Calculated properties

nickel copper antimonide Ni₅CuSb₂ (R-3m) by PET-OMat-S (machine-learned potential) -> softest optical mode frequency at q = 0 (negative if unstable) 57.83 cm^-1
C₃H₅AuFAs (P2₁/m) by rVV10 -> softest optical mode frequency at q = 0 (negative if unstable) -165.2 cm^-1